First-principles data

HSE06 gives NbSbO5 (Imma) a calculated band gap of 3.52 eV.
r2SCAN gives Ac2Si2O7 (P2_1/c) a bulk modulus of 90 GPa.
r2SCAN+U predicts that Cu2MgTi2Ta2O12 (Pnnn) has a bulk modulus of 226 GPa.
r2SCAN gives the (21-30) surface plane of vanadium(II) sulfide (VS) (P6_3/mmc) a surface energy of 1.43 J/m2.